Computed values

We ran PBEsol on rescaled r2SCAN geometries on H trapped at a vacancy of Al in V2AlC (P63/mmc) (remark: not checked against measurements) and found that its log₁₀(N$_{vac}$/N$_{host}$) for a trapped H fraction of 0.5 at T = 100 °C is -14.0, its log₁₀(N$_{vac}$/N$_{host}$) for a trapped H fraction of 0.5 at T = 400 °C is -7.9 and its log₁₀(N$_{vac}$/N$_{host}$) for a trapped H fraction of 0.5 at T = 800 °C is -5.1.
We ran DFT-r2SCAN on H trapped at a vacancy of Mo in MoC (P-6m2) (remark: not checked against measurements) and found that its log₁₀(N$_{vac}$/N$_{host}$) for a trapped H fraction of 0.5 at T = 100 °C is -13.8, its log₁₀(N$_{vac}$/N$_{host}$) for a trapped H fraction of 0.5 at T = 400 °C is -8.1 and its log₁₀(N$_{vac}$/N$_{host}$) for a trapped H fraction of 0.5 at T = 800 °C is -5.5.
When H trapped at a vacancy of N in TaN (P-6m2) is calculated with r2SCAN+rVV10 on rescaled r2SCAN geometries (remark: not checked against measurements), the log₁₀(N$_{vac}$/N$_{host}$) for a trapped H fraction of 0.5 at T = 100 °C is -9.7, the log₁₀(N$_{vac}$/N$_{host}$) for a trapped H fraction of 0.5 at T = 400 °C is -5.9 and the log₁₀(N$_{vac}$/N$_{host}$) for a trapped H fraction of 0.5 at T = 800 °C is -4.2.
When H trapped at a vacancy in Mo (Im-3m) is calculated with DFT-r2SCAN (remark: not checked against measurements), the log₁₀(N$_{vac}$/N$_{host}$) for a trapped H fraction of 0.5 at T = 100 °C is -16.1, the log₁₀(N$_{vac}$/N$_{host}$) for a trapped H fraction of 0.5 at T = 400 °C is -9.3 and the log₁₀(N$_{vac}$/N$_{host}$) for a trapped H fraction of 0.5 at T = 800 °C is -6.3.
We ran RPBE on rescaled r2SCAN geometries on H trapped at a vacancy of Hf in HfN (Fm-3m) (remark: not checked against measurements) and found that its log₁₀(N$_{vac}$/N$_{host}$) for a trapped H fraction of 0.5 at T = 100 °C is -5.2, its log₁₀(N$_{vac}$/N$_{host}$) for a trapped H fraction of 0.5 at T = 400 °C is -3.4 and its log₁₀(N$_{vac}$/N$_{host}$) for a trapped H fraction of 0.5 at T = 800 °C is -2.6.
We ran DFT-r2SCAN on H trapped at a vacancy of C in Mo$_2$C (Pbcn) (remark: not checked against measurements) and found that its log₁₀(N$_{vac}$/N$_{host}$) for a trapped H fraction of 0.5 at T = 100 °C is -8.8, its log₁₀(N$_{vac}$/N$_{host}$) for a trapped H fraction of 0.5 at T = 400 °C is -5.0 and its log₁₀(N$_{vac}$/N$_{host}$) for a trapped H fraction of 0.5 at T = 800 °C is -3.2.
We ran r2SCAN+rVV10 on rescaled r2SCAN geometries on H trapped at a vacancy of Ti in TiC (Fm-3m) (remark: not checked against measurements; the lone vacancy reconstructs, with host C displaced off the lattice sites) and found that its log₁₀(N$_{vac}$/N$_{host}$) for a trapped H fraction of 0.5 at T = 100 °C is -26.2, its log₁₀(N$_{vac}$/N$_{host}$) for a trapped H fraction of 0.5 at T = 400 °C is -14.5 and its log₁₀(N$_{vac}$/N$_{host}$) for a trapped H fraction of 0.5 at T = 800 °C is -9.2.
We ran PBEsol on rescaled r2SCAN geometries on H trapped at a vacancy of Ru in RuTi (Pm-3m) (remark: not checked against measurements) and found that its log₁₀(N$_{vac}$/N$_{host}$) for a trapped H fraction of 0.5 at T = 100 °C is -12.8, its log₁₀(N$_{vac}$/N$_{host}$) for a trapped H fraction of 0.5 at T = 400 °C is -7.1 and its log₁₀(N$_{vac}$/N$_{host}$) for a trapped H fraction of 0.5 at T = 800 °C is -4.5.
When H trapped at a vacancy of B in ZrB$_2$ (P6/mmm) is calculated with r2SCAN+rVV10 on rescaled r2SCAN geometries (remark: not checked against measurements), the log₁₀(N$_{vac}$/N$_{host}$) for a trapped H fraction of 0.5 at T = 100 °C is -27.0, the log₁₀(N$_{vac}$/N$_{host}$) for a trapped H fraction of 0.5 at T = 400 °C is -15.3 and the log₁₀(N$_{vac}$/N$_{host}$) for a trapped H fraction of 0.5 at T = 800 °C is -10.0.
We ran r2SCAN+rVV10 on rescaled r2SCAN geometries on H trapped at a vacancy of Si in Ni$_3$Si (Pm-3m) (remark: not checked against measurements) and found that its log₁₀(N$_{vac}$/N$_{host}$) for a trapped H fraction of 0.5 at T = 100 °C is -6.4, its log₁₀(N$_{vac}$/N$_{host}$) for a trapped H fraction of 0.5 at T = 400 °C is -4.2 and its log₁₀(N$_{vac}$/N$_{host}$) for a trapped H fraction of 0.5 at T = 800 °C is -3.2.
When H trapped at a vacancy of Si in VSi$_2$ (P6$_2$22) is calculated with DFT-r2SCAN (remark: not checked against measurements), the log₁₀(N$_{vac}$/N$_{host}$) for a trapped H fraction of 0.5 at T = 100 °C is -15.0, the log₁₀(N$_{vac}$/N$_{host}$) for a trapped H fraction of 0.5 at T = 400 °C is -8.6 and the log₁₀(N$_{vac}$/N$_{host}$) for a trapped H fraction of 0.5 at T = 800 °C is -5.7.
We ran r2SCAN+rVV10 on rescaled r2SCAN geometries on H trapped at a vacancy of N in TiN (Fm-3m) (remark: not checked against measurements) and found that its log₁₀(N$_{vac}$/N$_{host}$) for a trapped H fraction of 0.5 at T = 100 °C is -39.9, its log₁₀(N$_{vac}$/N$_{host}$) for a trapped H fraction of 0.5 at T = 400 °C is -22.2 and its log₁₀(N$_{vac}$/N$_{host}$) for a trapped H fraction of 0.5 at T = 800 °C is -14.0.
We ran PBEsol on rescaled r2SCAN geometries on H trapped at a vacancy of Al in RhAl (Pm-3m) (remark: not checked against measurements) and found that its log₁₀(N$_{vac}$/N$_{host}$) for a trapped H fraction of 0.5 at T = 100 °C is -14.2, its log₁₀(N$_{vac}$/N$_{host}$) for a trapped H fraction of 0.5 at T = 400 °C is -8.2 and its log₁₀(N$_{vac}$/N$_{host}$) for a trapped H fraction of 0.5 at T = 800 °C is -5.5.
We ran RPBE on H trapped at a vacancy in Co (Fm-3m) (ferromagnetic) (remark: not checked against measurements) and found that its log₁₀(N$_{vac}$/N$_{host}$) for a trapped H fraction of 0.5 at T = 100 °C is -4.4, its log₁₀(N$_{vac}$/N$_{host}$) for a trapped H fraction of 0.5 at T = 400 °C is -2.9 and its log₁₀(N$_{vac}$/N$_{host}$) for a trapped H fraction of 0.5 at T = 800 °C is -2.2.
We ran DFT-r2SCAN on H trapped at a vacancy of Al in TiAl (P4/mmm) (remark: not checked against measurements; run without spin, though r2SCAN would give the crystal moments) and found that its log₁₀(N$_{vac}$/N$_{host}$) for a trapped H fraction of 0.5 at T = 100 °C is -9.7, its log₁₀(N$_{vac}$/N$_{host}$) for a trapped H fraction of 0.5 at T = 400 °C is -5.6 and its log₁₀(N$_{vac}$/N$_{host}$) for a trapped H fraction of 0.5 at T = 800 °C is -3.7.
We ran RPBE on rescaled r2SCAN geometries on H trapped at a vacancy of Nb in NbAl$_3$ (I4/mmm) (remark: not checked against measurements) and found that its log₁₀(N$_{vac}$/N$_{host}$) for a trapped H fraction of 0.5 at T = 100 °C is -4.3, its log₁₀(N$_{vac}$/N$_{host}$) for a trapped H fraction of 0.5 at T = 400 °C is -2.7 and its log₁₀(N$_{vac}$/N$_{host}$) for a trapped H fraction of 0.5 at T = 800 °C is -2.0.